PBEsol predicts that the ordered TaAs0.5P0.5 (100) surface (space group Imm2, #44) (t_film = 10.1 Å) has a mean distance to the nearest neighbour of 2.488 Å, a distance between the film's outermost nuclei of 8.778 Å and a shortest distance between two atoms of 2.358 Å. PBEsol gives the InAlTe3 (0001) surface (space group R-3, #148) (t_film = 6.5 Å) a mean distance to the nearest neighbour of 2.759 Å, a distance between the film's outermost nuclei of 3.417 Å and a shortest distance between two atoms of 2.743 Å. PBEsol predicts that the AlVC2 (11-20) surface (space group R3m, #160) (t_film = 4.9 Å) has a mean distance to the nearest neighbour of 1.859 Å, a distance between the film's outermost nuclei of 3.285 Å and a shortest distance between two atoms of 1.775 Å. r2SCAN predicts that the (11-20) surface of MgZnTe2 (space group R3m) (4.4 Å film) has a mean distance to the nearest neighbour of 2.609 Å, a distance between the film's outermost nuclei of 2.827 Å and a shortest distance between two atoms of 2.566 Å. PBEsol gives the ordered In0.5Sc0.5N (11-20) surface (space group P3m1, #156) (t_film = 7.1 Å) a mean distance to the nearest neighbour of 2.055 Å, a distance between the film's outermost nuclei of 5.446 Å and a shortest distance between two atoms of 2.008 Å. PBE+D3(BJ) gives a two-dimensional (2D) nanosheet of diindium pentatelluride (space group Cmc21, #36) (2 monolayers) a mean distance to the nearest neighbour of 2.828 Å, a height between the outermost atoms of 10.90 Å and a mean spacing of the layers of 6.689 Å. PBEsol gives the L12 Ag3Au (111) surface (t_film = 9.4 Å) a mean distance to the nearest neighbour of 2.850 Å, a distance between the film's outermost nuclei of 6.995 Å and a shortest distance between two atoms of 2.842 Å. PBEsol gives a film, in (001) orientation, of YNi (roughly 11 Å in thickness, outermost Ni sites occupied by Cr) a mean distance to the nearest neighbour of 2.657 Å, a height between the outermost atoms of 9.910 Å and a distance from a replaced site to the nearest atom of the rest of the film of 2.511 Å. PBE gives the (110) surface of Mo (space group Im-3m) (15.7 Å film) a mean distance to the nearest neighbour of 2.686 Å, a distance between the film's outermost nuclei of 13.21 Å and a shortest distance between two atoms of 2.648 Å. rev-vdW-DF2 predicts that a sheet of alpha-TiCl3 (space group R-3) (2 layers) has a mean distance to the nearest neighbour of 2.413 Å, a height between the outermost atoms of 8.689 Å and a mean spacing of the layers of 5.873 Å. PBEsol gives a film, in (001) orientation, of NiFe (~9 Å slab cut parallel to {10-10} of the hexagonal parent structure, with Mn occupying the outermost Fe sites) a mean distance to the nearest neighbour of 2.444 Å, a height between the outermost atoms of 6.969 Å and a distance from a replaced site to the nearest atom of the rest of the film of 2.446 Å. PBEsol gives the (110) surface of IrNi2Cu (space group Pmmm) (6.3 Å film) a mean distance to the nearest neighbour of 2.492 Å, a distance between the film's outermost nuclei of 4.293 Å and a shortest distance between two atoms of 2.455 Å. PBEsol gives the GaAlO3 (10-11) surface (space group R-3, #148) (t_film = 8.1 Å) a mean distance to the nearest neighbour of 1.808 Å, a distance between the film's outermost nuclei of 7.892 Å and a shortest distance between two atoms of 1.738 Å. PBEsol gives the (001) surface of CaBi2 (space group Cmcm) (6.8 Å film) a mean distance to the nearest neighbour of 3.242 Å, a distance between the film's outermost nuclei of 4.761 Å and a shortest distance between two atoms of 3.096 Å. PBEsol gives the MgGePAs (11-20) surface (space group R3m, #160) (t_film = 6.0 Å) a mean distance to the nearest neighbour of 2.395 Å, a distance between the film's outermost nuclei of 4.925 Å and a shortest distance between two atoms of 2.317 Å. PBE predicts that the (10-10) surface of MgLiP (space group P-62m) (11.3 Å film) has a mean distance to the nearest neighbour of 2.530 Å, a distance between the film's outermost nuclei of 9.743 Å and a shortest distance between two atoms of 2.428 Å. PBE predicts that the (110) surface plane of sylvite (potassium chloride) (t_film = 13.5 Å) (remark: doubtful) has a mean distance to the nearest neighbour of 3.114 Å. r2SCAN gives the CuSi2N3 (110) surface (space group Cmc21, #36) (t_film = 14.2 Å) a mean distance to the nearest neighbour of 1.741 Å, a distance between the film's outermost nuclei of 12.94 Å and a shortest distance between two atoms of 1.647 Å. PBE predicts that the ordered Ga0.5In0.5Sb (11-20) surface (space group P3m1, #156) (t_film = 6.8 Å) has a mean distance to the nearest neighbour of 2.729 Å, a distance between the film's outermost nuclei of 5.185 Å and a shortest distance between two atoms of 2.660 Å. PBE+D3(BJ) gives a two-dimensional (2D) nanosheet of ordered Hf0.5Zr0.5SeTe (space group C2/m, #12) (2 monolayers) a mean distance to the nearest neighbour of 2.743 Å, a height between the outermost atoms of 10.24 Å and a mean spacing of the layers of 6.457 Å. PBEsol predicts that the γ-stannous fluoride (001) surface (space group P41212, #92) (t_film = 10.2 Å) has a mean distance to the nearest neighbour of 2.102 Å, a distance between the film's outermost nuclei of 8.110 Å and a shortest distance between two atoms of 2.080 Å. r2SCAN+D3(BJ) gives a sheet of In2Ga2SSe3 (space group Cm) (1 layer) a mean distance to the nearest neighbour of 2.509 Å, a height between the outermost atoms of 5.120 Å, a lattice constant a of 3.841 Å and a lattice constant b of 6.645 Å. PBE+D3(BJ) gives a two-dimensional (2D) nanosheet of ordered Bi2S1.5Se1.5 (space group C2/m, #12) (2 monolayers) a mean distance to the nearest neighbour of 2.812 Å, a height between the outermost atoms of 16.33 Å and a mean spacing of the layers of 9.384 Å. PBEsol predicts that the WGeSi (110) surface (space group I4mm, #107) (t_film = 11.5 Å) has a mean distance to the nearest neighbour of 2.551 Å, a distance between the film's outermost nuclei of 9.572 Å and a shortest distance between two atoms of 2.483 Å.